{"formula": "the transition state for diffusion of F into the Ni-terminated δ-Ni2Si(100) surface", "case": "axes b < a < c, the most weakly bound atom of an adsorbed layer of 9.6 F atoms/nm² (5 per cell), with the others left on the surface, between its most stable site on the surface and that up to 2.15 Å deep", "xc": "rev-vdW-DF2", "remark": "the layer reconstructs the surface, and other reconstructions may be lower; the saddle leads to a state with another adatom moved", "h_F above the clean-surface top atomic plane [angstrom]": -1.70, "nearest-neighbor F–Ni distance [angstrom]": 2.23, "nearest-neighbor F–Si distance [angstrom]": 2.30, "d(F–F) to the nearest other atom of the adlayer [angstrom]": 3.92, "F Bader charge [e]": -0.75}
{"formula": "interstitial F in the subsurface of Si-terminated ZrSi2(021)", "case": "axes c < a < b, the most weakly bound atom of an adsorbed layer of 9.8 F atoms/nm² (6 per cell), with the others left on the surface, most stable site up to 2.58 Å deep", "xc": "rev-vdW-DF2", "remark": "metastable, as a structure with a displaced host atom lies lower", "h_F above the clean-surface top atomic plane [angstrom]": -2.85, "nearest-neighbor F–Si distance [angstrom]": 1.76, "nearest-neighbor F–Zr distance [angstrom]": 2.13, "d(F–F) to the nearest other atom of the adlayer [angstrom]": 3.84, "F Bader charge [e]": -0.94}
{"formula": "transition state for diffusion of F into the Si-terminated C49-TiSi2(021) surface", "case": "axes a < c < b, 1.2 F atoms/nm², between its most stable site on the surface and that up to 2.37 Å deep", "xc": "rev-vdW-DF2", "remark": "the real surface would probably be partly covered by its own adatoms", "h_F above the clean-surface top atomic plane [angstrom]": -1.67, "nearest-neighbor F–Si distance [angstrom]": 1.79, "nearest-neighbor F–Ti distance [angstrom]": 2.09, "F Bader charge [e]": -0.93}
{"formula": "interstitial F in the subsurface of Co/Si-terminated CoSi2(110)", "case": "the most weakly bound atom of an adsorbed layer of 9.9 F atoms/nm² (8 per cell), with the others left on the surface, most stable site 2.15 to 4.3 Å deep", "xc": "rev-vdW-DF2", "remark": "the layer reconstructs the surface, and other reconstructions may be lower; a host atom moved far off its site", "h_F above the clean-surface top atomic plane [angstrom]": -2.79, "nearest-neighbor F–Si distance [angstrom]": 1.85, "nearest-neighbor F–Co distance [angstrom]": 2.05, "d(F–F) to the nearest other atom of the adlayer [angstrom]": 5.06, "F Bader charge [e]": -0.95}
{"formula": "subsurface fluorine occupying an interstitial position in Mo(111)", "case": "1.9 F atoms/nm², most stable site 2.15 to 4.3 Å deep", "xc": "rev-vdW-DF2", "h_F above the clean-surface top atomic plane [angstrom]": -4.59, "nearest-neighbor F–Mo distance [angstrom]": 2.04, "F Bader charge [e]": -0.81}